Simulation summary

crystal	symmetry	system	measured	method	remark	result
NaZrS2	No. 160	-	-	DFT (PBE)	-	c13 30.31 GPa; c33 106.8 GPa; c44 20.51 GPa; νH 0.280; vL (polycrystal) 5.247 km s⁻¹; transverse wave speed cT in a polycrystalline solid 2.899 km s⁻¹
Mo2Ga3	No. 83	-	-	PET-OMat-S (machine-learned potential)	-	minimum optical phonon frequency ω_min at the Γ point (imaginary modes negative) 104.8 cm-1
Si5Ge3	P-43m	-2.25% uniaxial strain along [110], other dimensions held	-	DFT (PBEsol)	-	minimum optical phonon frequency ω_min at the Γ point (imaginary modes negative) 86.98 cm-1
Mo6Cu7	No. 166	-	-	EAM (force field)	-	c44 51.63 GPa; νH 0.315; vL (polycrystal) 5.182 km s⁻¹; transverse wave speed cT in a polycrystalline solid 2.694 km s⁻¹; elastic-constant Debye temperature TD 372.5 K
Au2Ni3Sn2	No. 12	-	-	DFT (PBE)	-	formation energy 0.0 eV per atom
ZrSiC2	No. 156	-	-	WC	-	calculated direct gap Eg,dir 1.175 eV
CoRu3	R-3m	-	-	TPSS	doubtful	DOS within ~0.2 eV of EF 1.367 states/eV per atom; ⟨vF⟩ 4.179 10⁵ m/s
BaSr2Mn6O12	No. 143	-	-	PBE+U	-	cell volume per atom 12 Å³/atom
SbO2Br	No. 123	-	-	MACE-MPA-0 (machine-learned potential)	-	cell volume per atom 21 Å³/atom
Sn2Pb3Si3	No. 156	-	-	SevenNet-l3i5 (machine-learned potential)	-	compression modulus 41 GPa
AuSn2In2	No. 21	-	-	r2SCAN+D3(BJ)	-	DOS within ~0.2 eV of EF 0.342 states/eV per atom
WC-type niobium(III) nitride	-	-	-	LAK	-	DOS within ~0.2 eV of EF 0.059 states/eV per atom
Na2NiAlF7	Imma	-	-	SevenNet-0 (machine-learned potential)	-	VRH shear modulus G 33.15 GPa; Young's modulus (Voigt–Reuss–Hill average) 83.69 GPa
Pt2AgCu5	Cmmm	+0.75% biaxial strain in the (010) plane	-	DFT (PBEsol)	-	calculated band gap Eg 0.0 eV
Fe2Ni	No. 225	-	-	DFT (PBEsol)	-	net magnetic moment μ 2.1 Bohr magnetons per atom
ordered FeS0.5Se0.5	No. 21	-	-	DFT-LDA	-	net magnetic moment μ 0.0 Bohr magnetons per atom
HfMo2N3	No. 187	-	-	DFT (PBE)	-	lattice parameter along the a axis 2.939 Å; lattice parameter c 17.16 Å; calculated density 10.67 g/cm³; average nearest-neighbor distance ⟨dNN⟩ 2.213 Å
L21 MnAu2Al	-	-	-	DFT (r2SCAN)	-	DOS within ~0.2 eV of EF 0.351 states/eV per atom; ⟨vF⟩ 9.412 10⁵ m/s; degree of spin polarisation around EF -29.98 %; maximum spin magnetic moment on a single atom 3.973 μB
ordered W0.5Mo0.5Ni	No. 25	biaxially strained by +1.6% in the (100) plane	-	DFT (PBEsol)	doubtful	⟨vF⟩ 3.221 10⁵ m/s
TaNbMn2Ru4	R-3m	-2% biaxial strain in the (0001) plane	-	MACE-MPA-0 (machine-learned potential)	-	cell volume per atom 15 Å³/atom
SnSi5	No. 38	-	-	DFT (PBE)	without LO-TO splitting	top zone-centre optical mode 485 cm-1
ordered GaP0.5As0.5	No. 156	-	-	DFT (PBEsol)	-	compression modulus 76 GPa
CuMnO2	No. 2	+3% uniaxial strain parallel to [001]	-	DFT (PBE)	-	me* 0.99 m_e
ferric niobate (FeNbO4)	No. 65	ferromagnetically ordered	-	DFT (PBEsol)	-	lattice parameter along the a axis 6.523 Å; cell parameter along the b axis 6.703 Å; lattice parameter c 3.023 Å; calculated density 5.345 g/cm³; average nearest-neighbor distance ⟨dNN⟩ 1.981 Å
ZrTi3O8	P-4m2	-2.4% biaxial strain in the (001) plane	-	DFT (PBE)	-	calculated direct gap Eg,dir 2.402 eV
alpha-quartz silicon(IV) oxide	-	-	bulk modulus = 37.8 GPa (α-quartz, 298 K, adiabatic)	AM05	-	compression modulus 29 GPa
fluorite-type strontium dichloride	-	-	-	RPBE	-	me* 0.35 m_e
CuAl2	I4/mmm	+2.4% biaxial strain in the (001) plane, other dimensions held	-	DFT (r2SCAN)	-	DOS within ~0.2 eV of EF 0.346 states/eV per atom; ⟨vF⟩ 11.68 10⁵ m/s; strain-induced change in total energy 12.22 meV atom⁻¹; ⟨σ∥⟩ (tension positive) 5.651 GPa
CuPt-type GaSb0.5As0.5	-	-	-	PBE+D2	doubtful: it includes the strain energy of another functional's geometry	formation energy -0.2 eV per atom
SnGe2C3	No. 9	ordered P1 structure	-	DFT-LDA	-	hole effective mass mh* harmonically averaged over directions 0.319 m_e
Cu2SiO4	Fd-3m	-	-	DFT (PBEsol)	-	DOS within ~0.4 eV of EF 0.626 states/eV per atom; degree of spin polarisation around EF -80.58 %; maximum spin magnetic moment on a single atom 0.612 μB
InGa4AlN6	No. 8	-	-	MACE-MPA-0 (machine-learned potential)	-	minimum optical phonon frequency ω_min at the Γ point (imaginary modes negative) 103.2 cm-1